Simulation summary

BaHgPaCl6 (P-31c) by r2SCAN+rVV10 → Pa-projected spin moment magnitude from a calculation with spin-orbit coupling 0.86 μ_B, net μ<sub>spin</sub> (SOC) 0.93 μB per formula unit
ZnGe<sub>2</sub>P (Pmm2) by r2SCAN → C<sub>abs</sub>/V of a small sphere in water (400–700 nm) 8.8 μm²/μm³, C<sub>abs</sub>/V of a small sphere in water (700–1350 nm) 8.4 μm²/μm³
La<sub>2</sub>MgCoTe (P4/mmm) by r2SCAN+rVV10 → interband contribution to ε<sub>2</sub> at 0.5 eV 27, interband contribution to ε<sub>2</sub> at 0.75 eV 20, interband contribution to ε<sub>2</sub> at 1 eV 26, interband contribution to ε<sub>2</sub> at 1.25 eV 22, interband contribution to ε<sub>2</sub> at 1.5 eV 15, interband contribution to ε<sub>2</sub> at 2 eV 9.2
KPH<sub>2</sub>S<sub>4</sub> (I222) by r2SCAN → effective mass of holes in the a direction 0.63 m_e, m*<sub>h</sub>,b 2.0 m_e, c-axis hole effective mass 3.8 m_e
C<sub>12</sub>H<sub>20</sub>Ca<sub>2</sub>CuN<sub>6</sub>O<sub>22</sub> (P-1) by r2SCAN+rVV10 → distance to the convex hull 253 meV per atom, E<sub>coh</sub> per atom 4.69 eV/atom, mass density 2.10 g/cc
YCuBC (P4/nmm) by r2SCAN → interband contribution to ε<sub>2</sub> at 0.5 eV 25, interband contribution to ε<sub>2</sub> at 0.75 eV 17, interband contribution to ε<sub>2</sub> at 1 eV 10, interband contribution to ε<sub>2</sub> at 1.25 eV 12, interband contribution to ε<sub>2</sub> at 1.5 eV 17, interband contribution to ε<sub>2</sub> at 2 eV 14
Rb<sub>2</sub>CdSbH (P2<sub>1</sub>/m) by r2SCAN+rVV10 → mean Bader effective charge Q<sub>B</sub> of Rb 0.75 e, mean Bader effective charge Q<sub>B</sub> of Cd 0.20 e, mean Bader effective charge Q<sub>B</sub> of Sb -1.16 e, mean Bader effective charge Q<sub>B</sub> of H -0.54 e
Rb<sub>4</sub>KCu<sub>3</sub>F<sub>12</sub> (I4/mmm) by r2SCAN → electron effective mass m<sub>n</sub>* (density of states) 2.5 m_e, conduction band effective density of states N<sub>c</sub> at room temperature 9.8e+19 per cm³, energy separation to the next conduction band of the same spin 0.62 eV, hole effective mass 1.2 m_e, hole DOS mass m<sub>dh</sub> 4.7 m_e, effective density of states in the valence band at room temperature 2.5e+20 per cm³